Simulation summary

crystal  symmetry  system  method  result
C12H12Cl4Cu2N6  C2/c  (001) surface, outermost layer H, subsurface CH, H (out of CuH), C (out of C2H), C, Cl, N, C (out of CCl), CH (out of C2H), Cu (out of CuH), C and NH2Cl  r2SCAN+rVV10  site-projected magnetic moment of the outermost Cu atoms 0.57 μ_B
BN  P63/mmc  migration of the S interstitial, hexagonal, q=0  HSE06  energy barrier for migration within the (0 0 1) plane 0.14 eV
UBa2Na2O2S4  P-1  S-on-O antisite  r2SCAN with HSE06 band edges  number of unpaired electrons per defect of charge +2 0.00; number of unpaired electrons per defect of charge +1 1; number of unpaired electrons per defect of charge 0 0.00
Zn2Co2La3  C2/m  (20-1) surface, outermost layer a half layer of La, subsurface LaZn  r2SCAN  site-projected magnetic moment of the outermost Co atoms 1.48 μ_B